First-principles data

transition-state theory on rev-vdW-DF2//r2SCAN+rVV10 gives bis(ethylcyclopentadienyl)ruthenium adsorbed on a full inhibitor layer of acetic acid (bound by AcOH + OH* → C2H3O2* + H2O; 3.4 per nm²), less one molecule per cell, on amorphous SiO2 with 4.1 OH/nm² (1.45 nm² cell, gas at 10 Pa) (remark: not checked against measurements; one patch of a glass that a learned potential made; the slab has a lower form; with estimated vibrations) a common logarithm of the fraction of sites occupied by the intact molecule at equilibrium at 250 °C, disregarding reactions of -8.5.